Calculated properties

Crystal & Space group & Method & Remark & Result \\
\hline
manganese vanadium oxide (MnV$_{2}$O$_{5}$) & Cmcm, no. 63 & r2SCAN+U & - & formation energy -2.37 eV/atom \\
Al2Te5 & C2/m & r2SCAN + spin-orbit coupling & The undoped crystal's own electrons and holes change the coefficient by 10 μV/K or more up to 10¹⁸ per cm³ at 900 K, and the second set's often at heavier doping and lower temperature too. Those values hang on the gap, and on giving electrons and holes the same relaxation time. r2SCAN usually makes a gap too narrow. HSE06 gives these bands a gap of 1.38 eV & undoped Seebeck coefficient (600 K) -166 μV/K; undoped Seebeck coefficient (900 K) -148 μV/K \\
Na3SbS3 & P213 & r²SCAN & - & largest longitudinal e 0.17 C/m²; largest longitudinal d 6.3 pC/N; largest shear d 11.0 pC/N; size of hydrostatic d 0.0 pC/N; largest longitudinal g 60.4 mV m/N; largest thickness coupling k2 0.6 % \\
CuIrSiS$_{4}$ & Imma, no. 74 & r²SCAN & - & rms displacement at 298 K (Cu, a) 0.086 Å; rms displacement at 298 K (Cu, b) 0.099 Å; rms displacement at 298 K (Cu, c) 0.093 Å; rms displacement at 298 K (Ir, a) 0.055 Å; rms displacement at 298 K (Ir, b) 0.052 Å; rms displacement at 298 K (Ir, c) 0.053 Å \\